Calculated properties

We ran HSEsol on a neutral palladium-on-tellurium antisite in tetragonal CrPd$_{5}$Te (P4/mmm, #123) (calculated in a cell of 28 atoms) (remark: not the ground state) and found that its total spin moment per cell is 14.52 Bohr magnetons and its maximum local spin moment is 3.598 Bohr magnetons.
When a zirconium substitutional on bismuth in orthorhombic Ca$_{2}$BiAsO$_{6}$ (Cmc2$_{1}$, #36) (1/4 substitution) is calculated with LDA, the total spin moment per cell is 1 Bohr magnetons and the maximum local spin moment is 0.324 Bohr magnetons.
We ran SOGGA11 on a neutral Rb vacancy in Rb2CN2 (C2/m) (35-atom cell) and found that its total spin moment per cell is 1 Bohr magnetons and its maximum local spin moment is 0.062 Bohr magnetons.
We ran LDA+U on N substituting for O (5-fold site) in Na2AuCoO4 (Amm2) (1 in 16) (remark: not the ground state) and found that its total spin moment per cell is 9 Bohr magnetons and its maximum local spin moment is 2.037 Bohr magnetons.